Simulation summary

Within GGA-PBEsol, the (311) L12 Pt3V surface (3.5 Å thin film) is found to have a γ_surf of 2.44 J m⁻².